At the r2SCAN+rVV10 on r2SCAN geometries level, the recoil ejection of S from the surface of reconstructed m-HfO2(001) (initially bare) with 0.9 O→S substitutions per nm² (S recoil perpendicular to and away from the surface, outermost site, 3 S–Hf surface bonds, cell area 1.06 nm², 0 K) (remark: not checked against measurements) shows a neutral S removal energy at frozen geometry of 7.92 eV.
At the HSE06 on r2SCAN geometries level, the recoil ejection of O from the surface of initially bare MgO(100), then modified (O replaced by 2 F: 11.4 per nm²) (kick along the outward normal to the O atom, which has 4 O-Mg bonds to the surface and lies 2.09 Å below the highest atom, 1.41 nm² cell at 0 K) (remark: not checked against measurements) shows a neutral O removal energy at frozen geometry of 9.29 eV.
According to PBEsol on r2SCAN geometries, the recoil ejection of AlH from the surface of H-modified Al(111) (14.5 H nm⁻² added to the bare surface) (whole AlH group kicked along the outward surface normal, 3 Al–H bonds to the surface, group's Al atom 1.58 Å below the topmost atom, 0.83 nm² cell, 0 K) (remark: the same calculation in r2SCAN missed its lab check on differences between elements' cohesive energies) has a frozen-fragment dissociation energy for loss of neutral AlH of 4.69 eV.
According to r2SCAN+rVV10 on r2SCAN geometries, the recoil ejection of H from the surface of initially clean Si(100)-p(2×2) (asymmetric dimers) with 8.5 H/nm² added (primary knock-on atom H in the topmost position, 1 H–Si bond to the slab, directed along the normal toward vacuum, 1.18 nm² cell, 0 K) (remark: the same calculation in r2SCAN missed its lab check on differences between elements' cohesive energies) has a neutral H removal energy at frozen geometry of 3.52 eV.
According to DFT-r2SCAN, the recoil ejection of ZnBr from the surface of amorphous InGaZnO4 slab, bare before O was replaced by 2 Br at 0.9 per nm² (ZnBr (bridging ligands included) kicked normal to and out of the surface, 2 Zn-O, 1 Zn-Br and 1 Br-Zn bonds to the surface, Zn lying 1.53 Å below the top atom, 1.16 nm² lateral cell, 0 K) (remark: not checked against measurements; a learned potential made the glass) has a frozen-fragment dissociation energy for loss of neutral ZnBr of 6.60 eV.
According to DFT-r2SCAN, the recoil ejection of MoN from the surface of N-modified Mo(110) (1.2 N nm⁻² added to the bare surface) (kick along the outward normal to the group MoN as a whole with ligands that it shared with its neighbours, which has 10 Mo-Mo and 3 N-Mo bonds to the surface and whose Mo lies 1.10 Å below the highest atom, 0.84 nm² cell at 0 K) (remark: this method missed its lab check on differences between elements' cohesive energies) has a frozen-fragment dissociation energy for loss of neutral MoN of 12.43 eV.
According to HSE06 on r2SCAN geometries, the recoil ejection of O from the surface of fluorinated monoclinic ZrO2(001) with 7.5 bridging F per nm² (O bonded to 3 Zr atoms of the slab and 1.75 Å lower than the highest atom, initial velocity along the outward normal, 1.07 nm² supercell, T = 0 K) (remark: not checked against measurements) has a neutral O removal energy at frozen geometry of 9.33 eV.
At the HSE06 on r2SCAN geometries level, the recoil ejection of O from the surface of bare a-Al2O3 surface (O recoil perpendicular to and away from the surface, outermost site, 2 O–Al surface bonds, cell area 1.11 nm², 0 K) (remark: not checked against measurements; a learned potential made the glass) shows a neutral O removal energy at frozen geometry of 8.22 eV.
According to PBEsol on r2SCAN geometries, the recoil ejection of Cl from the surface of p(2×2)-reconstructed Ge(100) slab (initially adsorbate-free, tilted dimers) with HCl added at an areal density of 6.3 nm⁻² (primary knock-on atom Cl in the topmost position, 1 Cl–Ge bond to the slab, directed along the normal toward vacuum, 1.28 nm² cell, 0 K) (remark: the same calculation in r2SCAN missed its lab check on differences between elements' cohesive energies) has a neutral Cl removal energy at frozen geometry of 4.04 eV.
According to HSE06 on r2SCAN geometries, the recoil ejection of SiF from the surface of F-bearing amorphous SiO2, rearranged (whole SiF group kicked along the outward surface normal, 3 Si–O bonds to the surface, group's Si atom 1.22 Å below the topmost atom, 1.45 nm² cell, 0 K) (remark: not checked against measurements; a learned potential made the glass) has a frozen-fragment dissociation energy for loss of neutral SiF of 16.18 eV.
At the PBEsol on r2SCAN geometries level, the recoil ejection of N from the surface of initially bare TiN(100), with N replaced by 3 Cl at 2.8 per nm² (N bonded to 4 Ti atoms of the slab and 2.65 Å lower than the highest atom, initial velocity along the outward normal, 0.71 nm² supercell, T = 0 K) (remark: not checked against measurements) shows a neutral N removal energy at frozen geometry of 8.76 eV.
At the HSE06 on r2SCAN geometries level, the recoil ejection of O from the surface of β-phase Ga2O3(010), clean and reconstructed (O bonded to 3 Ga atoms of the slab and 1.53 Å lower than the highest atom, initial velocity along the outward normal, 1.37 nm² supercell, T = 0 K) (remark: not checked against measurements) shows a neutral O removal energy at frozen geometry of 6.96 eV.
At the HSE06 on r2SCAN geometries level, the recoil ejection of O from the surface of fluorinated anatase TiO2(001), with 4.7 terminal F per nm² (O bonded to 2 Ti atoms of the slab and 0.91 Å lower than the highest atom, initial velocity along the outward normal, 1.28 nm² supercell, T = 0 K) (remark: not checked against measurements) shows a neutral O removal energy at frozen geometry of 8.33 eV.
According to RPBE on r2SCAN geometries, the recoil ejection of O from the surface of fluorinated bixbyite Y2O3(111), with 3.1 bridging F per nm² (kick along the outward normal to the O atom, which has 4 O-Y bonds to the surface and lies 1.78 Å below the highest atom, 1.94 nm² cell at 0 K) (remark: not checked against measurements) has a neutral O removal energy at frozen geometry of 9.14 eV.